Calculated properties

DFT (r2SCAN) run on SnLa3O (Pm-3m), biaxially strained by +1.6% in the (001) plane, cell otherwise fixed (remark: without LO-TO splitting) finished: highest optical phonon frequency at Γ = 327 cm-1